DFT (r2SCAN) predicts that tetragonal Ag4MgSc5 [P4/mmm, tetragonal] has an electrons per atom (filled shells, Sc 3d) of 1.9, a band centre from the Fermi level (filled shells, Sc 3d) of -1.55 eV, an electrons per atom (filled shells, Ag 4d) of 9.7 and a band centre from the Fermi level (filled shells, Ag 4d) of -5.35 eV.
DFT (r2SCAN) gives tetragonal Co3Fe2 [I4/mmm, tetragonal] an electrons per atom (filled shells, Fe 3d) of 6.7, a band centre from the Fermi level (filled shells, Fe 3d) of -3.35 eV, an electrons per atom (filled shells, Co 3d) of 7.8 and a band centre from the Fermi level (filled shells, Co 3d) of -2.91 eV.
DFT (r2SCAN) gives tetragonal Ga6CoY [P4/mmm, tetragonal] an electrons per atom (filled shells, Y 4d) of 2.0, a band centre from the Fermi level (filled shells, Y 4d) of -2.67 eV, an electrons per atom (filled shells, Co 3d) of 8.1, a band centre from the Fermi level (filled shells, Co 3d) of -1.47 eV, an electrons per atom (filled shells, Ga 4s) of 1.0 and a band centre from the Fermi level (filled shells, Ga 4s) of -6.96 eV.
r2SCAN+rVV10 predicts that monoclinic Ba6AsPo2I3 [C2/m, monoclinic] has an electrons per atom (filled shells, Ba 5p) of 6.0, a band centre from the Fermi level (filled shells, Ba 5p) of -15.00 eV, an electrons per atom (filled shells, As 4s) of 1.8, a band centre from the Fermi level (filled shells, As 4s) of -10.22 eV, an electrons per atom (filled shells, As 4p) of 5.0 and a band centre from the Fermi level (filled shells, As 4p) of -2.28 eV.
DFT (r2SCAN) predicts that CoPt12Sn3 [P4/mmm] has an electrons per atom (filled shells, Co 3d) of 7.5, a band centre from the Fermi level (filled shells, Co 3d) of -3.11 eV, an electrons per atom (filled shells, Pt 5d) of 9.0, a band centre from the Fermi level (filled shells, Pt 5d) of -3.45 eV, an electrons per atom (filled shells, Sn 5s) of 1.4 and a band centre from the Fermi level (filled shells, Sn 5s) of -8.18 eV.
DFT (r2SCAN) predicts that orthorhombic Sn2Ag4Y3Si2 [Immm, orthorhombic] has an electrons per atom (filled shells, Y 4d) of 2.1, a band centre from the Fermi level (filled shells, Y 4d) of -2.40 eV, an electrons per atom (filled shells, Ag 4d) of 9.7, a band centre from the Fermi level (filled shells, Ag 4d) of -5.56 eV, an electrons per atom (filled shells, Sn 5s) of 1.4 and a band centre from the Fermi level (filled shells, Sn 5s) of -7.90 eV.
DFT (r2SCAN) predicts that double perovskite IrMgGd2O6 has an electrons per atom (filled shells, O 2p) of 5.0 and a band centre from the valence band top (filled shells, O 2p) of -3.93 eV.
DFT (r2SCAN) gives cubic Zn6AuPtBa2 [Fm-3m, cubic] an electrons per atom (filled shells, Zn 3d) of 10 and a band centre from the Fermi level (filled shells, Zn 3d) of -7.58 eV.
DFT (r2SCAN) gives tetragonal Ag4Si [P-421c, tetragonal] an electrons per atom (filled shells, Ag 4d) of 9.8, a band centre from the Fermi level (filled shells, Ag 4d) of -5.10 eV, an electrons per atom (filled shells, Si 3p) of 3.6 and a band centre from the Fermi level (filled shells, Si 3p) of -3.45 eV.
DFT (r2SCAN) predicts that monoclinic RhCd2Li3O6 [C2/m, monoclinic] has an electrons per atom (filled shells, Cd 4d) of 9.9, a band centre from the Fermi level (filled shells, Cd 4d) of -7.16 eV, an electrons per atom (filled shells, Rh 4d) of 6.7, a band centre from the Fermi level (filled shells, Rh 4d) of -4.06 eV, an electrons per atom (filled shells, O 2p) of 5.1 and a band centre from the Fermi level (filled shells, O 2p) of -2.84 eV.
r2SCAN+rVV10 gives monoclinic Ag4Br3Cl2 [C2/c, monoclinic] an electrons per atom (filled shells, Ag 4d) of 9.8, a band centre from the Fermi level (filled shells, Ag 4d) of -2.69 eV, an electrons per atom (filled shells, Br 4p) of 5.5, a band centre from the Fermi level (filled shells, Br 4p) of -2.86 eV, an electrons per atom (filled shells, Cl 3p) of 5.6 and a band centre from the Fermi level (filled shells, Cl 3p) of -2.80 eV.
DFT (r2SCAN) gives orthorhombic Ga2ZnAg2 [Cmc21, orthorhombic] an electrons per atom (filled shells, Ga 4p) of 2.6 and a band centre from the Fermi level (filled shells, Ga 4p) of -3.74 eV.
r2SCAN+rVV10 gives monoclinic MgCeCl6 [C2/m, monoclinic] an electrons per atom (filled shells, Ce 5d) of 1.9, an electrons per atom (filled shells, Ce 4f) of 1.0, a band centre from the valence band top (filled shells, Ce 4f) of -0.89 eV, an electrons per atom (filled shells, Cl 3p) of 5.4 and a band centre from the valence band top (filled shells, Cl 3p) of -1.35 eV.
DFT (r2SCAN) gives hexagonal HoK3Si2O7 [P63/mcm, hexagonal] an electrons per atom (filled shells, K 3p) of 6.0, a band centre from the valence band top (filled shells, K 3p) of -12.00 eV, an electrons per atom (filled shells, Ho 5d) of 1.3, a band centre from the valence band top (filled shells, Ho 5d) of -2.74 eV, an electrons per atom (filled shells, Si 3p) of 0.9 and a band centre from the valence band top (filled shells, Si 3p) of -3.70 eV.
DFT (r2SCAN) gives TlPO3 [P-421c] an electrons per atom (filled shells, Tl 6s) of 1.9, a band centre from the valence band top (filled shells, Tl 6s) of -2.49 eV, an electrons per atom (filled shells, Tl 6p) of 0.5, a band centre from the valence band top (filled shells, Tl 6p) of -3.54 eV, an electrons per atom (filled shells, P 3p) of 1.2 and a band centre from the valence band top (filled shells, P 3p) of -6.28 eV.
DFT (r2SCAN) predicts that orthorhombic In4Ir2Y5 [Pbam, orthorhombic] has an electrons per atom (filled shells, In 5p) of 2.2 and a band centre from the Fermi level (filled shells, In 5p) of -2.18 eV.
DFT (r2SCAN) predicts that tetragonal Fe2LaB2 [I4/mmm, tetragonal] has an electrons per atom (filled shells, B 2p) of 2.6 and a band centre from the Fermi level (filled shells, B 2p) of -3.04 eV.
DFT (r2SCAN) predicts that tetragonal AgCu4La5 [P4/mmm, tetragonal] has an electrons per atom (filled shells, Ag 4d) of 9.7 and a band centre from the Fermi level (filled shells, Ag 4d) of -5.10 eV.
DFT (r2SCAN) predicts that tetragonal Gd4CaON4 [I4/m, tetragonal] has an electrons per atom (filled shells, Gd 5d) of 1.4, a band centre from the valence band top (filled shells, Gd 5d) of -2.35 eV, an electrons per atom (filled shells, Gd 4f) of 7.1, a band centre from the valence band top (filled shells, Gd 4f) of -3.75 eV, an electrons per atom (filled shells, O 2p) of 5.0 and a band centre from the valence band top (filled shells, O 2p) of -3.87 eV.
r2SCAN+rVV10 gives monoclinic SnCdSbP [Cc, monoclinic] an electrons per atom (filled shells, Cd 4d) of 10, a band centre from the valence band top (filled shells, Cd 4d) of -8.72 eV, an electrons per atom (filled shells, Sn 5s) of 1.3, a band centre from the valence band top (filled shells, Sn 5s) of -8.23 eV, an electrons per atom (filled shells, Sn 5p) of 2.3 and an electrons per atom (filled shells, Sb 5s) of 1.7.
DFT (r2SCAN) predicts that tetragonal Ga4YLa3 [P4/mmm, tetragonal] has an electrons per atom (filled shells, Ga 4s) of 1.2, a band centre from the Fermi level (filled shells, Ga 4s) of -5.98 eV, an electrons per atom (filled shells, Ga 4p) of 2.0 and a band centre from the Fermi level (filled shells, Ga 4p) of -1.57 eV.
DFT (r2SCAN) predicts that tetragonal Zn2AuSrSi [I4mm, tetragonal] has an electrons per atom (filled shells, Au 5d) of 9.8, a band centre from the Fermi level (filled shells, Au 5d) of -5.01 eV, an electrons per atom (filled shells, Zn 3d) of 10, a band centre from the Fermi level (filled shells, Zn 3d) of -7.51 eV, an electrons per atom (filled shells, Si 3p) of 4.0 and a band centre from the Fermi level (filled shells, Si 3p) of -2.81 eV.
r2SCAN+rVV10 gives BaSrSb3 [Pnna] an electrons per atom (filled shells, Ba 5p) of 6.0, a band centre from the Fermi level (filled shells, Ba 5p) of -13.71 eV, an electrons per atom (filled shells, Sb 5s) of 1.8, a band centre from the Fermi level (filled shells, Sb 5s) of -9.08 eV, an electrons per atom (filled shells, Sb 5p) of 4.0 and a band centre from the Fermi level (filled shells, Sb 5p) of -2.34 eV.
DFT (r2SCAN) gives tetragonal FeMgGe4 [I4/mcm, tetragonal] an electrons per atom (filled shells, Fe 3d) of 7.1, a band centre from the Fermi level (filled shells, Fe 3d) of -2.00 eV, an electrons per atom (filled shells, Ge 4s) of 1.6, a band centre from the Fermi level (filled shells, Ge 4s) of -8.30 eV, an electrons per atom (filled shells, Ge 4p) of 2.8 and a band centre from the Fermi level (filled shells, Ge 4p) of -3.84 eV.
DFT (r2SCAN) gives tetragonal PtCoHf4 [I422, tetragonal] an electrons per atom (filled shells, Hf 5d) of 3.0, a band centre from the Fermi level (filled shells, Hf 5d) of -1.91 eV, an electrons per atom (filled shells, Co 3d) of 7.8, a band centre from the Fermi level (filled shells, Co 3d) of -2.06 eV, an electrons per atom (filled shells, Pt 5d) of 8.7 and a band centre from the Fermi level (filled shells, Pt 5d) of -4.81 eV.
DFT (r2SCAN) gives tetragonal Ga2ZnRh4Cr [P4/mmm, tetragonal] an electrons per atom (filled shells, Cr 3d) of 4.8, a band centre from the Fermi level (filled shells, Cr 3d) of -2.30 eV, an electrons per atom (filled shells, Rh 4d) of 8.5, a band centre from the Fermi level (filled shells, Rh 4d) of -2.90 eV, an electrons per atom (filled shells, Zn 3d) of 10 and a band centre from the Fermi level (filled shells, Zn 3d) of -7.38 eV.
DFT (r2SCAN) predicts that tetragonal ordered Mg0.8Zn0.2 [I4/m, tetragonal] has an electrons per atom (filled shells, Zn 3d) of 10 and a band centre from the Fermi level (filled shells, Zn 3d) of -7.45 eV.
DFT (r2SCAN) predicts that orthorhombic Ag9Mg3La2 [C222, orthorhombic] has an electrons per atom (filled shells, La 5d) of 2.5, a band centre from the Fermi level (filled shells, La 5d) of -2.26 eV, an electrons per atom (filled shells, La 4f) of 0.2, a band centre from the Fermi level (filled shells, La 4f) of -2.13 eV, an electrons per atom (filled shells, Ag 4d) of 9.8 and a band centre from the Fermi level (filled shells, Ag 4d) of -5.09 eV.
DFT (r2SCAN) predicts that V3Rh5 [Cmmm] has an electrons per atom (filled shells, V 3d) of 3.8, a band centre from the Fermi level (filled shells, V 3d) of -2.27 eV, an electrons per atom (filled shells, Rh 4d) of 8.2 and a band centre from the Fermi level (filled shells, Rh 4d) of -3.25 eV.
DFT (r2SCAN) predicts that trigonal In2MgLa3 [P-3m1, trigonal] has an electrons per atom (filled shells, In 5p) of 2.2 and a band centre from the Fermi level (filled shells, In 5p) of -1.34 eV.
r2SCAN+rVV10 predicts that monoclinic Fr2GeS3 [C2/m, monoclinic] has an electrons per atom (filled shells, Ge 4s) of 1.2, a band centre from the valence band top (filled shells, Ge 4s) of -9.51 eV, an electrons per atom (filled shells, Ge 4p) of 2.2, an electrons per atom (filled shells, S 3p) of 4.9 and a band centre from the valence band top (filled shells, S 3p) of -1.38 eV.
DFT (r2SCAN) gives orthorhombic Rh2NbLaSb2 [Pmn21, orthorhombic] an electrons per atom (filled shells, La 5d) of 2.3, a band centre from the valence band top (filled shells, La 5d) of -2.22 eV, an electrons per atom (filled shells, La 4f) of 0.2, a band centre from the valence band top (filled shells, La 4f) of -1.94 eV, an electrons per atom (filled shells, Nb 4d) of 4.0 and a band centre from the valence band top (filled shells, Nb 4d) of -2.56 eV.